{"compound": "Ac2NpRb3S6", "space_group": "C2/m, #12", "method": "r2SCAN+rVV10", "magnitude of ms(Np) with SOC [μ_B]": 3.54}
{"compound": "HfMo4", "space_group": "C2/m", "method": "DFT-r2SCAN", "dNN(Mo–Mo) [Å]": 2.67, "distance between the nearest hafnium and molybdenum atoms [Å]": 2.79}
{"compound": "C16H10Cl4O6Zn", "space_group": "P-1, #2", "method": "r2SCAN+rVV10", "electron effective mass [m_e]": 7.10}
{"compound": "Co3Hf4Ir", "space_group": "R-3m, #166", "method": "DFT-r2SCAN", "average Hf Bader charge [e]": 1.49, "average Co Bader charge [e]": -1.17, "average Ir Bader charge [e]": -2.44}
{"compound": "ZnGa2VO6", "space_group": "C2/c", "method": "r2SCAN+U", "Zn 3d PDOS per atom integrated over occupied states": 9.9, "barycentre of the filled part of the Zn 3d band referenced to the valence band edge Ev [eV]": -5.48, "Ga 4s PDOS per atom integrated over occupied states": 0.5, "barycentre of the filled part of the Ga 4s band referenced to the valence band edge Ev [eV]": -7.04, "Ga 4p PDOS per atom integrated over occupied states": 0.7, "barycentre of the filled part of the Ga 4p band referenced to the valence band edge Ev [eV]": -4.91}
{"compound": "Ca2O12Sc6Sr", "space_group": "P-3, #147", "method": "DFT-r2SCAN", "mean atomic volume [Å³/atom]": 12.1}
{"compound": "Na2PaPuS4", "space_group": "P2/m, #10", "method": "DFT-r2SCAN", "magnitude of ms(Pa) with SOC [μ_B]": 1.02, "magnitude of ms(Pu) with SOC [μ_B]": 4.75, "net spin moment with SOC [μB per formula unit]": 6.77}
{"compound": "Cu2Na3P2Rb", "space_group": "Pm, #6", "method": "DFT-r2SCAN", "Rb 4p PDOS per atom integrated over occupied states": 6.0, "barycentre of the filled part of the Rb 4p band referenced to the valence band edge Ev [eV]": -11.77, "Cu 3d PDOS per atom integrated over occupied states": 9.8, "barycentre of the filled part of the Cu 3d band referenced to the valence band edge Ev [eV]": -2.37, "P 3p PDOS per atom integrated over occupied states": 4.6, "barycentre of the filled part of the P 3p band referenced to the valence band edge Ev [eV]": -1.89}